Computed values

formula & system & theory & remark & mean F-Nb ICOHP for added F bonded to 2 Nb [eV] & ICOBI-derived mean bond order of F–Nb bonds formed by added F having 2 Nb in the first coordination shell \\
\hline
initially clean NbN(100) with 7.7 nm⁻² of N replaced, each by 3 F & surface unit cell of 0.78 nm² & r²SCAN+rVV10 & a rebuilt layer, which a real surface needn't reach; from a provisional projection; r2SCAN+rVV10's magnetism here may be an artefact; the slab may be too thin & -3.35 & 0.38 \\